Calculated properties

amorphous form of InGaZnO4, Zn atom (neighbours O at 1.88, 1.89, 1.97 and 2.13 Å; nearest metal Ga at 2.92 Å; 4.53 Å from the defect) at an O vacancy (charge +1; the missing O was bonded to 1 Ga and 2 Zn; nearest metals Zn at 1.8 Å, Ga at 1.8 Å, Zn at 2.3 Å, Zn at 2.6 Å and Zn at 3.2 Å) by r²SCAN (remark: not checked against measurements; a learned potential made the glass; it may ionize in a larger cell; the isotropic part lacks core polarization; this form is never the stable one in HSE06) -> isotropic ⁶⁷Zn hyperfine coupling 16.5 MHz, principal ⁶⁷Zn hyperfine value (smallest in size) 15.7 MHz, principal ⁶⁷Zn hyperfine value (middle in size) 16.0 MHz, principal ⁶⁷Zn hyperfine value (largest in size) 17.8 MHz